Calculated properties

Q: What does r2SCAN+rVV10 give for tetragonal (P42/nmc) HfO2 with Ba on 6.25% of the cation sites and compensating vacancies on 3.12% of the O sites (clamped to the polar phase's (001) plane at -2% biaxial strain, in its own lowest orientation, one quasi-random Hf30Ba2O62 cell) (remark: the tetragonal cell is distorted, and is tetragonal only on average)?
A: The average Bader charge per Ba atom is 1.54 e, the average Bader charge per Hf atom is 2.72 e and the average Bader charge per O atom is -1.37 e.

Q: What does PBEsol give for cobalt at the Σ5 (001) twist grain boundary in face-centered cubic iridium (one solute per 0.74 nm² of boundary area) (remark: the same calculation in r2SCAN missed its lab check)?
A: The solute segregation energy to the lowest-energy site from a substitutional site in bulk Ir (negative if bound) is -0.23 eV.

Task: estimate the r2SCAN result for an O atom (bonded to 1 In, 2 Ga and 1 Zn; 2.84 Å from the defect) at an O vacancy (charge 0; the missing O was bonded to 1 In and 2 Ga; nearest metals Ga at 1.6 Å, In at 1.7 Å, Ga at 2.8 Å, Ga at 3.2 Å and Ga at 3.6 Å) in amorphous 2:3:1 indium-gallium-zinc oxide (remark: such values missed their lab check; a learned potential made the glass; includes a lasting rearrangement of the glass).
Answer: oxygen-17 quadrupolar coupling C_Q 2.22 MHz and asymmetry η_Q of the quadrupole coupling tensor 0.75

Task: estimate the r2SCAN molecular dynamics result for one impact of a neutral 50 eV Ar atom on Mo(110) with 0.5 ML O in threefold hollows, (2×1) (along the normal, aimed 0.1 Å from the highest Mo atom, closest distance of the line 1.77 Å to O 1.1 Å above the top and 1.78 Å to O 1.1 Å above the top, with the slab at 0 K, depths taken from the host's highest atom, positive beneath, negative above) (remark: one trajectory, not a mean).
Answer: distance between the projectile and the closest atom at time 27.6 fs 1.90 Å, distance between the projectile and the closest atom at time 35.9 fs 2.62 Å, distance between the projectile and the closest atom at time 43.8 fs 2.81 Å, distance between the projectile and the closest atom at time 51.6 fs 2.96 Å, distance between the projectile and the closest atom at time 67.3 fs 3.18 Å and distance between the projectile and the closest atom at time 75.1 fs 3.46 Å

Task: estimate the RPBE result for Ag substituting for Rh at the Σ5 (310)[001] symmetric tilt grain boundary in CsCl-type RhAl (one solute atom per 0.84 nm²) (remark: not checked against measurements).
Answer: minimum segregation energy over all sites, relative to a substitutional site in bulk RhAl (negative if bound) -1.30 eV

Q: What does PBEsol give for Hf₀.₅Zr₀.₅O₂ (polar orthorhombic Pca2₁) doped with Tm on 6.25% of the cation sublattice and charge-balanced by vacancies on 1.56% of O sites (at zero stress, one Hf₁₅Zr₁₅Tm₂O₆₃ SQS realization, spatially uniform switching, roles of polar and spacer layers exchanged) (remark: not checked against measurements)?
A: The polarization switching barrier is 47.2 meV per formula unit, the E_reversed − E_initial (dopants fixed in place) is 15.5 meV per formula unit and the c-axis spontaneous polarization, half the polarization change on switching is 49.4 μC/cm².

Q: What does PBEsol give for In_4 on clean distorted-cubic TaN(100) (most stable structure that is 3D or stands on the surface) (remark: the heaped form may be barely stable, or a saddle; a soft, vacancy-free slab, unlike the real crystal)?
A: The closest In···In contact within the cluster is 2.81 Å, the shortest distance to a surface N atom is 2.44 Å, the cluster net charge from Bader analysis is 0.14 e, the net Hirshfeld spin moment of the cluster is 0.0 μB and the binding energy of the cluster to the surface, relative to the free cluster in the same frozen geometry (positive if bound) is 5.09 eV.

Task: estimate the LAK on r2SCAN geometries result for an O atom (neighbours Ga at 1.83 Å (which has 3 O), Ga at 1.88 Å (4 O), Ga at 2.00 Å (5 O); 2.79 Å from the defect) at an O vacancy (charge +1; the missing O was bonded to 3 Ga; nearest metals Ga at 1.8 Å, Ga at 1.9 Å, Ga at 2.2 Å, Zn at 2.8 Å and Ga at 3.5 Å) in amorphous 1:2:1 indium-gallium-zinc oxide (remark: a learned potential made the glass; this form is never the stable one in HSE06).
Answer: s-projected atomic spin population (PAW sphere) 0.006 electrons and p-orbital spin population in the atom's PAW sphere 0.061 electrons